1. α-Ta3Ge, (001) in-plane biaxial strain of +3%: BEEF-vdW DOS near EF (about ±0.4 eV) 0.679 states/eV per atom